Formula & Symmetry & Case & Functional & Remark & Result \\
\hline
argutite (GeO$_2$) & - & N substitutional on O (N$_{O}$), charge -1, C2v symmetry, atom: the defect's N, with 3 Ge as neighbours & DFT-r2SCAN & - & ω$_E$ (stiffest axis, all other atoms clamped) 945 cm⁻¹; Einstein wavenumber along the intermediate principal axis (all other atoms fixed) 791 cm⁻¹; single-atom vibrational frequency in the softest direction with all other atoms frozen 377 cm⁻¹ \\
diamond cubic Si & Fd-3m & N on Si's site next to interstitial O, net spin 1 μB at charge 0 and 0 μB at charge -1 & HISS & this method missed its lab check & acceptor ionization energy (0/-) 1.27 eV; E$_{CBM}$ - E(0/-) 0.15 eV \\
the reaction CHCO* → CHC* + O* on Rh(100) & - & - & harmonic transition-state theory on r2SCAN+rVV10//rev-vdW-DF2 & the same calculation in rev-vdW-DF2 missed its lab check on barriers & log10 k$_f$(200 °C) in s⁻¹ -5.9; log10 k$_f$(300 °C) in s⁻¹ -2.7; log10 k$_f$(400 °C) in s⁻¹ -0.4; log₁₀(k_−1/s⁻¹), reverse step, per site with θ = 1 for each reacting adsorbate, T = 300 °C -5.7 \\
EtSH adsorbed on α-quartz SiO2(10-10) with 7.6 vicinal silanols per nm² & - & coverage 0.76 per nm², intact & r2SCAN+rVV10 & - & surface distortion energy 0.14 eV; adsorbate strain energy (distortion/interaction analysis) 0.03 eV; interaction energy between the deformed adsorbate and the deformed surface -0.68 eV; dispersion component of the adsorption energy from the nonlocal correlation functional -0.22 eV \\
monoclinic HfO$_2$ & P2$_1$/c & Ti–Y complex (Ti$_{Hf}$–Y$_{Hf}$), most favourable atomic arrangement for each defect charge & DFT-HSE06 & the pair may not be bound; the supercell may bias an open shell's anisotropy; not checked against measurements & change in formation energy per unit tensile biaxial strain in the (001) plane for charge state -2 with the Fermi level at the valence band maximum -147 meV/%; formation energy change per unit tensile strain under [100] uniaxial stress, q = -2, E$_F$ at the valence band maximum -106 meV/% \\
amorphous Ga-Zn oxide (Ga:Zn = 1:5) & - & Zn atom (bonded to 4 O; 3.14 Å from the defect) at an O vacancy with one H 2.5 Å away (charge -1; as H on metal; the missing O was bonded to 1 Ga and 3 Zn; the metals nearest to the vacant site are Ga at 1.6 Å, Zn at 1.6 Å, Zn at 1.7 Å, Zn at 2.5 Å and Ga at 3.2 Å) & DFT-r2SCAN & such values missed their lab check; a learned potential made the glass; metals trap two of the electrons, and in HSE06 such forms are almost never as stable as charge +1 & electric quadrupole interaction constant C_Q(⁶⁷Zn) 15.3 MHz; EFG asymmetry parameter η 0.74 \\
the reaction CCCHCHCC* → CCHCHCC* + C* on Ir(100) & - & - & r2SCAN+rVV10//rev-vdW-DF2 & not checked against measurements & reaction energy at infinite separation of the adsorbed species -0.08 eV \\
Ta-site Be in amorphous Ta$_{39}$Al$_{14}$N$_{47}$ & - & averaged over sites & DFT-r2SCAN & a learned potential made the glass & atomic magnetic moment of Be 0 μB; distance between Be and the closest atom 1.66 Å \\
reaction Ni(iPr-dad)2* → Ni(iPr-dad)* + iPr-dad* on Ni/Si-terminated NiSi(111) precovered with 7.8 Ni per nm² & - & 1.54 nm² cell, iPr-dad: 1,4-diisopropyl-1,4-diazabutadiene & RPBE//rev-vdW-DF2 & DFT didn't follow the whole path & E$_a$ from the adsorbed reactant 1.27 eV; E$_{TS}$ − E(gas-phase reactant) 1.05 eV \\
β-Ga$_2$O$_3$ & - & Mo substitutional on Ga (Mo$_{Ga}$), at the Ga site with 6 O neighbors (average distance 2.00 Å), spin moment 0 μB in the +3 charge state and 1 μB in the +2 charge state, with the +3 charge state in a metastable structure & DFT-r2SCAN & such values missed their lab check & reorganization energy in charge state +3, from the optimized geometry of charge state +2 0.91 eV; S (q = +3, from the q = +2 geometry) 22; 1D effective phonon energy ħΩ, charge +3, +3/+2 CCD 34 meV; reorganization energy in charge state +2, from the optimized geometry of charge state +3 0.98 eV; S (q = +2, from the q = +3 geometry) 23; 1D effective phonon energy ħΩ, charge +2, +3/+2 CCD 36 meV \\
the reaction RuO3(OH)* + H* → RuO3* + H2O* on Al/Ru-terminated RuAl(110) & - & - & harmonic transition-state theory on optB88-vdW//rev-vdW-DF2 & the same calculation in rev-vdW-DF2 missed its lab check on barriers; the saddle is only one stage's, and another may be higher; DFT didn't follow the whole path & lg(k$_f$/s⁻¹) at 200 °C, site-normalised, unit coverages -2.6; lg(k$_f$/s⁻¹) at 300 °C, site-normalised, unit coverages 0.0; lg(k$_f$/s⁻¹) at 400 °C, site-normalised, unit coverages 1.8; log₁₀(k_−1/s⁻¹), reverse step, per site with θ = 1 for each reacting adsorbate, T = 300 °C 6.6 \\
the product complex of the gas-phase ligand exchange Cu(acac)2 + Si2H6 → CuH(acac) + CH3C(O)CHC(CH3)OSiH2SiH3 & - & doublet; acac: acetylacetonate & PW6B95-D3(BJ)//ωB97X-D3(BJ) & not checked against measurements & enthalpy relative to the separated reactants at 298 K 54.9 kJ/mol \\
GaN(10-10) fully covered with Ga-NH$_2$ and N-H groups (one NH$_2$ per top Ga, one H per top N) & - & Hf atom (bonded to 4 Cl, and to 2 N of the surface) of intact adsorbed HfCl4, coverage 1.01 × 10¹⁴ cm⁻² & r2SCAN ΔSCF on r2SCAN+rVV10 geometries & not checked against measurements; less sure for a transition metal in a compound & ΔBE(Hf 4f7/2) vs. gas-phase HfCl$_4$ (reference Hf bonded to 4 Cl) -3.16 eV; initial-state contribution to the hafnium 4f7/2 chemical shift from hafnium with 4 bonded chlorine neighbours in HfCl$_4$ vapour -1.92 eV; Hf 4f7/2 BE shift due to final-state effects, referenced to Hf with 4 bonded Cl neighbors in HfCl$_4$ vapor -1.24 eV \\
dissociation of adsorbed CH$_2$CHN(CH$_2$)CH$_2$ into adsorbed CH$_2$CHNCH$_2$ and CH$_2$ on the Al-terminated Ni$_2$Al$_3$(10-11) surface & - & - & optB88-vdW//rev-vdW-DF2 & not checked against measurements & reaction energy at infinite separation of the adsorbed species -0.99 eV \\
Sn_4 adsorbed on C54-phase TiSi$_2$(001), clean surface & - & most stable structure that is 3D or stands on the surface & r2SCAN+rVV10 & the thin slab distorts; the surface is metastable, as it has a lower form & shortest intracluster Sn–Sn distance 2.87 Å; d$_{min}$ to surface Si 2.61 Å; net Bader charge of the cluster -0.44 e; net spin magnetisation of the cluster by Hirshfeld partitioning 0.0 μB; energy to detach the cluster from the support with its shape held frozen (positive if bound) 7.20 eV \\
SiGe (space group F-43m) doped with 7.3×10²⁰ cm⁻³ Cd occupying 3.12% of the Si sublattice & - & long-range-ordered alloy, regularly spaced neutral dopants, constrained to the pristine r2SCAN cell, no SO coupling & TASK on r2SCAN geometries & not checked against measurements; its carriers are neither clearly free nor bound; the valence band edge is ill-defined & doping-induced energy shift of the lowest VBM sublevel, minority spin -0.581 eV; spectral weight of the lowest-lying minority-spin level derived from the valence-band edge 29 %; energy of the second-lowest minority-spin VBM-derived level relative to the undoped VBM 0.390 eV; minority-spin spectral weight carried by the second-lowest level arising from the splitting of the valence band maximum (VBM) 69 % \\
amorphous indium-zinc oxide (1:1 In:Zn) & - & In atom (bonded to 5 O; 3.02 Å from the defect) at interstitial H (charge -1; as a hydroxyl; nearest metals Zn at 2.3 Å, In at 2.5 Å, Zn at 2.5 Å, Zn at 2.7 Å and In at 3.0 Å) & HSE06 on r2SCAN geometries & such values missed their lab check, which had only other elements; a learned potential made the glass; it may ionize in a larger cell; metals trap two of the electrons, and in HSE06 such forms are almost never as stable as charge +1; includes a lasting rearrangement of the glass; the sign means little, as η is near 1 & ¹¹⁵In quadrupole coupling C_Q (eQV_zz/h) -270 MHz \\
monoclinic ZrO$_2$ & - & C–Cl complex (C$_{O}$–Cl$_{O}$), 0 charge state, spin-1/2, at O sites with 4 and 3 Zr neighbors at average distances of 2.21 and 2.09 Å respectively, near-C1 symmetry & DD-PBE0 on HSE06 geometries & this charge is never the stable one & sum of C atomic spin populations 0.65 electrons; sum of Cl atomic spin populations 0.10 electrons; sum of O atomic spin populations 0.10 electrons; sum of Zr atomic spin populations 0.16 electrons \\
the aqueous cleavage of the Si-O bond of Si(OH)3-OH by water & - & 6 further explicit waters, in pure water, associative path & ωB97M-V/SMD//B3LYP-D4 & this method missed its lab check & electronic energy change from the isolated reactants to the product complex -52.8 kJ/mol \\
clean cobalt (0001) surface & - & ordered monolayer of the sulfonic acid C10H5F17O3S (R-SO3H → RSO3* + ½ H2, R = 1H,1H,2H,2H-perfluorodecyl), 3.17 molecules/nm², 1 per cell & BEEF-vdW on rev-vdW-DF2 geometries & this kind of calculation missed its lab check; such changes were mostly too negative & WF shift vs. uncoated substrate -0.35 eV \\
ordered Hf$_{0.5}$Zr$_{0.5}$O$_2$ & Cmmm & Pd interstitial (Pd$_{i}$) & DD-RSH-CAM & - & nearest-neighbor Pd-O distance (charge state +4) 1.94 Å; nearest-neighbor Pd-O distance (charge state +3) 1.94 Å; nearest-neighbor Pd-O distance (charge state +2) 1.95 Å; nearest-neighbor Pd-O distance (charge state +1) 2.05 Å; nearest-neighbor Pd-O distance (charge state 0) 2.19 Å; nearest-neighbor Pd-O distance (charge state -2) 2.22 Å \\
[Al(C$_2$H$_4$NO$_2$)(H$_2$O)$_4$]²⁺(aq) & - & octahedral, singlet, ligand bound by 1 amine N and 1 carboxyl O; ligand, in any protonation state: glycinate & B3LYP-D4/C-PCM with 12 explicit outer waters & - & average Al–O bond distance for coordinated carboxy groups 1.880 Å; mean aluminum–amine nitrogen bond length 2.030 Å; average Al–O$_w$ bond distance 1.910 Å; number of hydrogen bonds donated to outer-sphere water molecules 9; number of hydrogen bonds donated to the solute by outer-shell water molecules 3 \\
A-type La$_2$O$_3$ & - & Si substitutional on La (Si$_{La}$), spin-polarized, total moment 1 μB at charge state 0 and 0 μB at charge state -1, not the lowest-energy structure but a metastable one at charge state -1 & DFT-r2SCAN & one charge is never the lowest (negative U); depends on the cell's size; such values missed their lab check & reorganization energy in charge state 0, from the optimized geometry of charge state -1 0.62 eV; S (q = 0, from the q = -1 geometry) 18; 1D effective phonon energy ħΩ, charge 0, 0/-1 CCD 24 meV; 1D effective phonon energy ħΩ, charge -1, 0/-1 CCD 22 meV \\
α-Al2O3 & R-3c & F on O's site next to Zn on Al's site, charge -1, spin 1/2, about C1 symmetry, nucleus: Zn with 3 O at 1.93 to 2.24 Å and 1 F at 2.06 Å, part of the defect and with the most spin & DFT-HSE06 & this charge is never the stable one; the isotropic part lacks core polarization & isotropic hyperfine coupling constant of ⁶⁷Zn 437 MHz; axial hyperfine parameter b(⁶⁷Zn) (where A∥ = a + 2b) 7.27 MHz \\
amorphous oxide with a metal composition of In:Ga:Zn = 2:3:1 & - & O atom (bonded to 1 In and 2 Ga at 1.83 to 2.13 Å) (the higher in coupling of 2 such), defect-free, melt-quenched sample 7 & DFT-r2SCAN & such values missed their lab check; a learned potential made the glass & ¹⁷O quadrupole coupling C_Q (eQV_zz/h) 5.53 MHz; EFG asymmetry parameter η 0.74 \\
amorphous oxide with a metal composition of In:Ga:Zn = 3:2:1 & - & Ga atom (bonded to 4 O; to 5 O without the defect; 3.43 Å from the defect) at interstitial H (charge -1; as a hydroxyl; nearest metals Ga at 2.4 Å, In at 2.8 Å, In at 3.0 Å, In at 3.2 Å and Ga at 3.2 Å) & HSE06 on r2SCAN geometries & such values missed their lab check; a learned potential made the glass; it may ionize in a larger cell; metals trap two of the electrons, and in HSE06 such forms are almost never as stable as charge +1; includes a lasting rearrangement of the glass & ⁷¹Ga quadrupolar coupling constant C_Q 20.0 MHz \\
Re solute atom at a CSL interface of Mo(110) and Ti(0001) & - & substituting on the most compressed Mo site, solute coverage 1 atom/1.05 nm², coincidence of 15:14 surface cells, twist angle 0.4°, in-plane strain in Ti of 1.4% and -0.6% & DFT-r2SCAN & not checked against measurements; an idealized interface, with no sites tried inside the Ti; the partner has distorted; a lower, rearranged form isn't counted; may depend strongly on the coverage & solute segregation energy, referenced to a substitutional site in bulk Mo (negative values favour segregation) -0.09 eV \\
ZrSiO$_4$ & I4$_1$/amd & Be interstitial (Be$_{i}$), in the lowest-lying minimum on its diffusion path & DFT-HSE06 & not checked against measurements & P$_{min}$ (q = +2, E$_F$ at VBM), lowest principal value of the elastic dipole tensor P$_{ij}$ (P > 0 for expansion) 2.9 eV; middle eigenvalue of the elastic dipole tensor, charge state +2, E$_F$ at the valence band maximum (positive for lattice expansion) 6.3 eV; largest eigenvalue of the defect force-dipole tensor at charge +2, with the Fermi level at the valence band edge (positive when the defect expands the lattice) 6.6 eV \\
C & Fd-3m & As on C's site next to interstitial C, charge 0, spin 1/2, about Cs symmetry, nucleus: As with 5 C at 1.79 to 2.01 Å, part of the defect, 2.41 Å from the atom with the most spin & DFT-HSE06 & its atoms moved far from the named sites; the isotropic part lacks core polarization; in a test radical the isotropic part was over 25% off the all-electron value & isotropic hyperfine coupling to arsenic-75 3.81 MHz; ⁷⁵As anisotropic hyperfine constant b (A∥ = a + 2b) 0.77 MHz \\
bare (110) face of GaAs & - & F atom (bonded to B; F-B 1.34 Å) of intact adsorbed BF3, coverage 0.74 × 10¹⁴ cm⁻² & r2SCAN on r2SCAN+rVV10 geometries & - & ground-state Bader charge of F -0.84 e; q$_{Bader}$(F) with the core hole (hole charge included) -0.01 e; gain in QTAIM electron population of the adsorbate due to the core hole (exaggerates the charge transfer) 0.37 \\
dissociative ionization channel e⁻ + Co(SiH$_3$)(CO)$_4$ → Co(SiH$_3$)(CO)$_3$⁺ + CO + 2e⁻ (gas phase, rearranged cation) & - & - & B2GP-PLYP-D3(BJ)//ωB97X-D3(BJ) & not checked against measurements; the double hybrid and the other functionals disagree; spin-contaminated & thermodynamic threshold (T = 0 K) 11.24 eV \\
short-circuited capacitor of monoclinic P21/c Hf$_{0.5}$Zr$_{0.5}$O$_2$ (001) between N-terminated TiN(111) electrodes & - & 8 cation planes thick, ordered alloy, clamped to the polar phase's lattice, twofold axis a along the polar phase's long axis, rock-salt TiN strained to fit the film, abrupt single-domain model, at the narrower of its two interfaces & r2SCAN+rVV10 & not checked against measurements; an electrode reconstructed; the film reconstructed here & number of contacts per unit area between film O and electrode Ti atoms 3.8 per nm²; shortest O(film)–Ti(electrode) distance 1.86 Å; interatomic distance averaged over O(film)···Ti(electrode) contacts 1.96 Å; number of contacts per unit area between film Hf and electrode N atoms 3.8 per nm²; shortest Hf(film)–N(electrode) distance 2.18 Å; interatomic distance averaged over Hf(film)···N(electrode) contacts 2.47 Å \\